* O vacancy near the interface of nitrided SiO2 on 4H-SiC(11-20), layer: amorphous SiO2, distance from interface 1: 5.3 Å, bonded atoms: 2 Si: HSE06 (remark: one site in one model; shallow levels aren't counted) stable charge across the gap of 4H-SiC 0.00 e